Simulation summary

Li2HgSiO4 [I-42m] was studied in DD-r²SCANH with spin-orbit coupling, where its Eg^dir − Eg (DD-r2SCANH) equals 1.08 eV.